First-principles data

Calculations on MoAl (space group P4/mmm) with PBEsol+DMFT yield a largest lasting moment of a d shell in the paramagnet of 0.124 μB, a largest instantaneous moment of a d shell of 1.730 μB and a mass enhancement of the quasiparticles of 1.123.